* bixbyite Y2O3, Ni atom occupying an Y lattice site, on the Y site with 6 O neighbours at a mean 2.28 Å, net spin 1 μB at charge -2 and 0 μB at charge -3, in a metastable form at charge -2: r²SCAN (remark: it has rearranged away from the named sites; the host also self-traps holes; such energies were too low in their lab check) vertical photoluminescence energy for hole capture at charge -3 2.95 eV